DFT results

| Crystal | Functional | Remark | Point-defect segregation energy from bulk RuAl (negative if exothermic) [eV] |
|---|---|---|---|
| diffusion of the substitutional Ge–Ru-vacancy pair along the Σ3 (111)[1-10] STGB of CsCl-type RuAl | RPBE | not checked against measurements | -1.40 |